{"compound": "InSb3Se6", "space_group": "#11", "system": "(010) facet, 8.2 Å slab", "method": "DFT-PBEsol", "CBM depth below vacuum [eV]": 4.11}
{"compound": "CaMgLa2", "space_group": "P4/mmm", "method": "DFT-PBEsol", "elastic stiffness coefficient c13 [GPa]": 24.10, "elastic stiffness coefficient c33 [GPa]": 27.22, "elastic stiffness coefficient c44 [GPa]": 28.35, "polycrystalline Poisson's ratio ν (Hill average)": 0.268, "polycrystalline longitudinal elastic wave velocity v_l [km s⁻¹]": 3.350, "transverse sound velocity v_t of the polycrystalline aggregate [km s⁻¹]": 1.886}
{"compound": "Al3Ir4Hf", "space_group": "#123", "method": "DFT-PBEsol", "electronic DOS in a window of about ±0.4 eV centered on the Fermi energy [states/eV per atom]": 0.272}
{"compound": "PtCoNb2", "space_group": "#123", "system": "Va_Co^0 defect, periodic cell with 32 atoms", "method": "DFT-PBEsol", "electronic DOS in a window of about ±0.4 eV centered on the Fermi energy [states/eV per atom]": 0.888, "spin polarisation of the electronic states near the Fermi level [%]": -1.43, "total spin magnetic moment of the cell [μ_B]": 1.126, "maximum spin magnetic moment on a single atom [μ_B]": 0.566}
{"compound": "CuNiCo5", "space_group": "#160", "system": "(11-20) facet, 3.7 Å slab", "method": "PET-OMat-S (machine-learned potential)", "surface formation energy [J/m²]": 2.37}
{"compound": "TaRuFeAl", "space_group": "F-43m", "system": "Os substituting for Fe, 1 in 8", "method": "DFT-HSE06", "theoretical largest energy gap near the Fermi level [eV]": 1.065, "theoretical ε(lowest unoccupied) − ε(highest occupied) [eV]": 1.065}
{"compound": "Ir2CoAl", "space_group": "P3m1", "system": "(11-20) surface, 5.4 Å film", "method": "DFT-r2SCAN", "theoretical band-gap energy [eV]": 0.00}
{"compound": "Sc3Se2S", "space_group": "Immm", "method": "N12", "electronic DOS in a window of about ±0.2 eV centered on the Fermi energy [states/eV per atom]": 0.568}
{"compound": "L12 MnPt3", "space_group": "Pm-3m", "system": "Li substituting for Pt, 1 in 24", "method": "MACE-MPA-0 (machine-learned potential)", "substitutional energy [eV]": -0.25}
{"compound": "copper germanium sulfide", "space_group": "#44", "system": "Pb_Ge defect, substitution level 1/5", "method": "optB88-vdW", "remark": "doubtful: it includes the strain energy of another functional's geometry", "substitutional energy [eV]": 0.54}
{"compound": "PbZr2Ba3O9", "space_group": "#164", "system": "Bi_Zr defect, substitution level 1/6", "method": "MACE-MPA-0 (machine-learned potential)", "substitutional energy [eV]": 7.26}
{"compound": "Co7Rh5", "space_group": "#156", "method": "optB88-vdW", "remark": "doubtful: it includes the strain energy of another functional's geometry", "heat of formation [eV atom⁻¹]": 0.09}
{"compound": "titanium disilicide", "space_group": "#153", "system": "Zr_Ti defect, substitution level 1/9", "method": "DFT-r2SCAN", "a [Å]": 4.746, "c lattice constant [Å]": 6.600, "average distance from the dopant site to its 10 nearest neighbors [Å]": 2.743, "relative variation of the volume per atom [%]": 2.238}
{"compound": "GaIn7P7Sb", "space_group": "#8", "system": "Ga_In^0 defect (site 4 of 7), 32-atom supercell, elemental reference states", "method": "SG4", "remark": "doubtful: it includes the strain energy of another functional's geometry", "energy of formation [eV]": -0.38}
{"compound": "calcium nitride", "space_group": "#12", "system": "C_N defect (site 2 of 3), substitution level 1/12", "method": "DFT-PBEsol", "total spin magnetic moment of the cell [μ_B]": 1}
{"compound": "AlW4Se8", "space_group": "#216", "method": "DFT-PBEsol", "atomic volume [Å³ per atom]": 19.9}